r2SCAN on HSE06 geometries gives the Mo_{In} defect in c-In2O3 (charge +2, spin 1/2, on the In site with 6 O at a mean 2.19 Å, about C2 symmetry, nucleus: In with 6 O at 2.17 to 2.22 Å, 5.12 Å from the atom with the most spin) a ¹¹⁵In nuclear quadrupole coupling constant of -79.1 MHz and a ∫(ρ↑ − ρ↓) dV over the atom's Voronoi cell of 0.001 electrons.